Calculated properties

formula, system, method, remark, "F 1s BE (vs. E_vac of the adsorbate-free surface, one-point calibration to experiment) [eV]"
fluorinated monoclinic HfO₂(1̄11) with a surface F density of 18.3 × 10¹⁴ cm⁻², "F atom (bonded to Mo; F-Mo 1.82 Å; one of 4 alike) of intact adsorbed MoF6, surface concentration Γ = 0.76 nm⁻²", HSE06 ΔSCF on r2SCAN+rVV10 geometries, "its lab check passed, but had no case like this; the surface is metastable, as it has a lower form; a bond of the surface opens; less sure, as electrons probably drifted into a level that the hole pulls down", 693.21